Calculated properties

compound	space group	case	functional	remark	result	experimental value
Sc<sub>2</sub>IrAg intermetallic	Fm-3m, #225	on the lattice of Sc2IrCu	hybrid DFT (HSE06)	-	average DOS within approximately ±0.2 eV of the Fermi level 0.382 states/eV per atom; Fermi velocity averaged over the Fermi surface 6.434 10⁵ m/s	-
Mn<sub>2</sub>FeNi intermetallic	Pmm2, #25	-	hybrid DFT (HSE06)	-	average DOS within approximately ±0.2 eV of the Fermi level 0.531 states/eV per atom; Fermi velocity averaged over the Fermi surface 4.020 10⁵ m/s; Hill-averaged shear modulus G<sub>H</sub> 137.6 GPa; E<sub>Hill</sub> 359.4 GPa; VRH Poisson's ratio 0.306; aggregate compressional wave velocity V<sub>P</sub> 7.275 km/s	-
Hf<sub>3</sub>Zn<sub>2</sub>In intermetallic	P4/mmm, #123	-	PBEsol+SOC	-	average DOS within approximately ±0.2 eV of the Fermi level 0.799 states/eV per atom	-
NbCo<sub>2</sub>Cu intermetallic	Fm-3m, #225	+1.5% biaxial strain in the (001) plane, other dimensions held	DFT-PBEsol	-	average DOS within approximately ±0.2 eV of the Fermi level 0.396 states/eV per atom; Fermi velocity averaged over the Fermi surface 3.378 10⁵ m/s; elastic strain energy 7.715 meV/atom; half-trace of the in-plane stress tensor (compression negative) 6.616 GPa	-
WCu	P63/mmc	on the lattice of NbCu	r2SCAN+SOC	-	average DOS within approximately ±0.2 eV of the Fermi level 1.152 states/eV per atom; Fermi velocity averaged over the Fermi surface 2.388 10⁵ m/s	-
PbSTe	P6<sub>3</sub>mc, #186	-	rev-vdW-DF2	doubtful	average DOS within approximately ±0.2 eV of the Fermi level 0.908 states/eV per atom	-
hafnium titanium nickel germanide (HfTiNi<sub>2</sub>Ge<sub>4</sub>)	P4mm, #99	-	DFT-PBEsol	-	average DOS within approximately ±0.2 eV of the Fermi level 0.691 states/eV per atom	-
Ta<sub>2</sub>CrRu intermetallic	Fm-3m, #225	-	GAM	-	average DOS within approximately ±0.2 eV of the Fermi level 0.295 states/eV per atom; Fermi velocity averaged over the Fermi surface 3.534 10⁵ m/s	-
SrNb<sub>2</sub>Pt<sub>2</sub> intermetallic	I4/mmm, #139	-	vdW-DF3-opt2	-	average DOS within approximately ±0.2 eV of the Fermi level 1.132 states/eV per atom	-
gallium phosphide (GaP)	P-6m2, #187	-	DFT-PBEsol	-	average DOS within approximately ±0.2 eV of the Fermi level 0.400 states/eV per atom; Fermi velocity averaged over the Fermi surface 10.64 10⁵ m/s; Hill-averaged shear modulus G<sub>H</sub> 30.42 GPa; E<sub>Hill</sub> 81.56 GPa; energy relative to zinc blende 481.5 meV/atom; VRH Poisson's ratio 0.341	GaP (F-43m): shear modulus = 56.5 GPa, Young's modulus = 140 GPa, Poisson's ratio = 0.31 (single crystal)
VAg<sub>3</sub> intermetallic	Pm-3m, #221	on the lattice of VPd3	MS1	-	average DOS within approximately ±0.2 eV of the Fermi level 0.563 states/eV per atom; Fermi velocity averaged over the Fermi surface 3.760 10⁵ m/s; near-E<sub>F</sub> spin polarization 20.45 %; largest atomic spin magnetic moment 2.556 μ_B	-
LuTiAl<sub>6</sub> intermetallic	P-6m2, #187	-	DFT-PBEsol	-	average DOS within approximately ±0.2 eV of the Fermi level 0.507 states/eV per atom; Hill-averaged shear modulus G<sub>H</sub> 58.78 GPa; E<sub>Hill</sub> 146.2 GPa; elastic stiffness constant C<sub>11</sub> 168.2 GPa; elastic stiffness constant C<sub>12</sub> 51.53 GPa; elastic stiffness constant C<sub>13</sub> 65.29 GPa	-
TiPt3	I4/mmm	-	HSE12s	-	average DOS within approximately ±0.2 eV of the Fermi level 0.365 states/eV per atom; Fermi velocity averaged over the Fermi surface 5.221 10⁵ m/s	-
WPtS<sub>3</sub>Se	Cm, #8	-	optB88-vdW	-	average DOS within approximately ±0.2 eV of the Fermi level 0.588 states/eV per atom	-
NbTi2SiC4	P3m1	-	r2SCAN+SOC	-	average DOS within approximately ±0.2 eV of the Fermi level 0.302 states/eV per atom	-
ScLaInSn intermetallic	F-43m, #216	-	BEEF-vdW	-	average DOS within approximately ±0.2 eV of the Fermi level 1.073 states/eV per atom; Fermi velocity averaged over the Fermi surface 3.057 10⁵ m/s	-